Computed values

Compound & Space group & Method & n(O 2p) per atom summed over filled states & DOS-weighted average of E − E_VBM over occupied O 2p states [eV] \\
\hline
lanthanum monosilicate & C2/c & DFT-r2SCAN & 4.9 & -1.73 \\